Calculated properties

CoFePtTa (Pmmm)
functional: r2SCAN
unscreened plasma energy of free electrons: 4.00 eV
lowest plasmon: 15.53 eV
sunlight absorbed by an opaque piece: 42 %
daylight through a 10 nm film: 10 %
width of hyperbolic range: 0.00 eV
mean interband ε2 from 800 to 2500 nm: 22

CoIr₂Zn (R3m)
functional: r2SCAN
unscreened plasma energy of free electrons: 6.11 eV
least unscreened plasma energy over polarisations: 4.58 eV
lowest plasmon: 22.67 eV
plasmonic quality −ε1/ε2 at 633 nm: 0.32
sunlight absorbed by an opaque piece: 31 %
daylight through a 10 nm film: 15 %

Al₂La₆Ni (P6̄2m)
functional: r2SCAN
unscreened plasma energy of free electrons: 2.34 eV
least unscreened plasma energy over polarisations: 1.89 eV
lowest plasmon: 11.45 eV
plasmonic quality −ε1/ε2 at 633 nm: 0.63
sunlight absorbed by an opaque piece: 32 %
daylight through a 10 nm film: 23 %

Sr7Al13 (P-3m1)
functional: r2SCAN
unscreened plasma energy of free electrons: 3.31 eV
least unscreened plasma energy over polarisations: 1.90 eV
lowest plasmon: 12.10 eV
plasmonic quality −ε1/ε2 at 633 nm: 0.07
sunlight absorbed by an opaque piece: 39 %
daylight through a 10 nm film: 22 %